Calculated properties

HSE06 on r2SCAN geometries gives an O atom (bonded to 1 In, 1 Ga and 1 Zn; 3.26 Å from the defect) at interstitial H (charge -1; as a hydroxyl; nearest metals Zn at 2.6 Å, In at 2.8 Å, Ga at 2.9 Å, Ga at 2.9 Å and In at 3.1 Å) in low-density non-crystalline InGaZnO4 (mass density 5.53 g/cm³) (remark: such values missed their lab check; a learned potential made the glass; it may ionize in a larger cell; metals trap two of the electrons, and in HSE06 such forms are almost never as stable as charge +1) a ¹⁷O C_Q of 4.95 MHz.